r²SCAN gives Ca2YSbO6 in R-3 a formation enthalpy of -2.92 eV atom⁻¹.
r²SCAN+U gives CrAlMnO4 spinel in Imma a formation enthalpy of -2.68 eV atom⁻¹.
r²SCAN gives Ru4ScB4 in I41/acd a formation enthalpy of -0.50 eV atom⁻¹.
r²SCAN predicts that AlGaZnS4 in I-4 has a formation enthalpy of -1.04 eV atom⁻¹.